- Pa6BCl15 (Im-3m): r2SCAN+rVV10 shifted to the HSE06 gap direct absorption at 589 nm 12 per μm, efficiency of an ideal solar cell 0.5 μm thick by direct absorption 24.0 %
- ErTmO<sub>2</sub>CN<sub>2</sub> (P3m1, no. 156): r²SCAN electron density of states mass 0.71 m_e, effective density of conduction states at 300 K 1.5e+19 per cm³, distance to the next conduction band 1.23 eV, hole mass 2.9 m_e, hole density of states mass 8.1 m_e, effective density of valence states at 300 K 5.7e+20 per cm³